First-principles data

[r²SCAN] SrMgRh (space group I4/mmm): unscreened plasma energy of the conduction electrons = 3.41 eV, lowest of the three principal unscreened plasma energies = 2.75 eV, energy of the lowest-lying plasmon = 6.54 eV, localized surface plasmon resonance quality factor −ε1/ε2 at 633 nm = 0.36, absorptance averaged over the solar spectrum in the opaque limit = 42 %, visible light transmission (VLT) through a 10 nm film = 39 %
[r²SCAN] La3CoAg (space group C2/m): unscreened plasma energy of the conduction electrons = 2.13 eV, lowest of the three principal unscreened plasma energies = 1.88 eV, energy of the lowest-lying plasmon = 9.96 eV, localized surface plasmon resonance quality factor −ε1/ε2 at 633 nm = 0.27, absorptance averaged over the solar spectrum in the opaque limit = 38 %, visible light transmission (VLT) through a 10 nm film = 23 %